Simulation summary

[r2SCAN meta-GGA] A15 Ti3Hg in Pm-3n: E_f = -0.1 eV atom⁻¹
[HSEsol] rhombohedral KLiCd3S4 in R3m: theoretical electronic band gap = 2.4 eV
[r2SCAN meta-GGA] rhombohedral Zr2V3Mn in R-3m: maximum local magnetic moment = 2.73 Bohr magnetons, magnetisation μ_0M = 0.20 T, absolute spin polarisation at the Fermi level = 53 %, ferromagnetic stabilization energy relative to the lowest competing magnetic order = -66 meV per magnetic atom
[HSE06 hybrid DFT] pyrochlore Lu2Hf2O7: magnetic moment = 0.0 μ_B/atom
[PBEsol+DMFT at 600 K, paramagnetic] La2YMn3P3O3 in Cmme: maximum DMFT instantaneous local moment √⟨m_z²⟩ = 4.46 Bohr magnetons, maximum persistent local magnetic moment along one axis in the paramagnetic state (DMFT) = 4.4 Bohr magnetons, paramagnetic DFT+DMFT gap = 0.8 eV
[DFT (PBE)] orthorhombic BeCO3 in Pma2: density = 2.17 g/cm^3, energy above the convex hull of competing phases = -24 meV atom⁻¹, cohesive energy E_c = 6.12 eV atom⁻¹
[r2SCAN+rVV10] RbZn4Sb3 in P4/mmm: atomic volume = 26 Å3/atom
[r2SCAN meta-GGA] trigonal GdVO4 in P3_121: magnetic moment = 1.2 μ_B/atom
[r2SCAN meta-GGA] hexagonal Lu2Os3Al in P6_3/mmc, non-spin-polarized: atomic volume = 17 Å3/atom
[DFT (PBE)] Na4SnSe4 in P-421c: density = 3.46 g/cm^3, energy above the convex hull of competing phases = -27 meV atom⁻¹, cohesive energy E_c = 2.93 eV atom⁻¹; vs measured: Na4SnSe4 (tetragonal): density 3.61 g/cm³ (single crystal, calculated from X-ray cell)
[r2SCAN meta-GGA] V2W in P-3m1: atomic volume = 14 Å3/atom
[r2SCAN+U] monoclinic Na2LiFeF6 in P2_1/c: theoretical minimum direct band gap = 3.90 eV